orthorhombic Rb2CuTaS4 (Fddd), temperature: 300, bands: hse06, carriers: holes, doping: 19 by AMSET (r²SCAN's bands fitted to HSE06's, with spin-orbit coupling) => μh (AMSET, 300 K) 2 cm²/(V s), hole mobility μh at 300 K along the second-highest-mobility axis (AMSET) 2 cm²/(V s), relative contribution of polar optical phonons to hole scattering in the pure crystal at 300 K 99 %, intrinsic hole–polar-phonon scattering rate at 300 K 519.4 per ps, AMSET-calculated mobility at 300 K for a hole concentration of 10¹⁹ cm⁻³ 5 cm²/(V s), AMSET electrical conductivity at 300 K for a hole concentration of 10¹⁹ cm⁻³ 8 S/cm
rhombohedral Rb2Sn2O3 (R-3m) by AMSET in r²SCAN with spin-orbit coupling => μh (AMSET, 300 K) 69 cm²/(V s), AMSET-calculated p-type power factor maximized over carrier concentration at 300 K 3.7 μW/(cm K²), Seebeck coefficient calculated with AMSET at 300 K and a hole concentration of 10¹⁹ cm⁻³ 143 μV K⁻¹